{"formula": "AlInB2N4", "sg": "#6", "xc": "revPBE0", "computed lowest direct band-gap energy E_dir [eV]": 4.249}
{"formula": "Cu2AuNi", "sg": "#160", "xc": "N12", "DOS within ~0.2 eV of EF [states/eV per atom]": 0.572, "average electron speed at the Fermi level [10⁵ m/s]": 5.075, "largest local magnetic moment (spin contribution) [Bohr magnetons]": 0.000}
{"formula": "KRbBi2S4", "sg": "C2", "xc": "HSE", "calculated density [g/cm³]": 4.261, "average nearest-neighbor distance [Å]": 2.724, "a-axis length [Å]": 8.972, "unit-cell edge length b [Å]": 9.549, "unit cell dimension c [Å]": 7.175, "interaxial angle β in the conventional cell [°]": 121.7}
{"formula": "vanadium ditelluride", "sg": "#164", "case": "under +2.4% shear between [1-100] and [0001]", "xc": "HISS", "largest local magnetic moment (spin contribution) [Bohr magnetons]": 2.043}
{"formula": "LaAuZn2Al", "sg": "Imm2", "xc": "GGA-PBEsol", "atomic volume [Å³/atom]": 19.8}
{"formula": "ilmenite cadmium metastannate", "case": "-2.4% biaxial strain parallel to (10-10)", "xc": "GGA-PBEsol", "atomic volume [Å³/atom]": 12.6}
{"formula": "AlZnLa", "sg": "#12", "xc": "r²SCAN", "mean Zn-site bond distance (CN = 7) [Å]": 2.806}
{"formula": "Ga3Al2N4P", "sg": "R3m", "xc": "OFR2", "atomic volume [Å³/atom]": 12.5}